Sc$_{2}$TeS$_{2}$ in #71, Co$_{\mathrm{i}}$ / the study of a defect (r2SCAN+rVV10, against HSE06's band edges) / formation energy of the defect with the Fermi level at mid-gap, under growth conditions that favour it: 0.33 eV / energy to form the interstitial from its elemental reservoir at a mid-gap Fermi level: 0.33 eV
BiGaSe in #62 / r2SCAN+rVV10 / net magnetization: 0.0 Bohr magnetons per atom
Pt$_{2}$GeBi$_{3}$ in #6 / r²SCAN / elastic shear modulus: 34 GPa / elastic modulus: 91 GPa
AgZnGaSe3 in C2221 / r2SCAN+rVV10 / volume: 24 Å³/atom